1. Pb5HgS6 [C2/m], -0.8% biaxial strain in the (001) plane: DFT-HSE06 longest Pb–neighbour distance in the first coordination sphere 3.144 Å, strain perpendicular to the (001) plane 0.845 %
2. Pb3SeTe2 [Cmmm], at 6 GPa: DFT-r2SCAN longest Pb–neighbour distance in the first coordination sphere 3.732 Å, volume change -10.29 %